At the PBE level, MnCoPdNi (space group Pmmm) (-2% biaxial strain in the (100) plane) shows a computed energy band gap of 0.00 eV.
According to HSE06@PBE, ordered W<sub>0.5</sub>Mo<sub>0.5</sub>O<sub>3</sub> (space group #103) (biaxially strained by +2% in the (110) plane) has a computed energy band gap of 1.58 eV.
At the PBE level, AgIn (space group #187) (+0.75% [11-20] uniaxial strain) shows an average Poisson strain of -0.242 %.
At the PBE+D3(BJ) level, TaReSn<sub>2</sub>S<sub>8</sub> (space group #25) shows an E<sub>form</sub> of -0.47 eV atom⁻¹.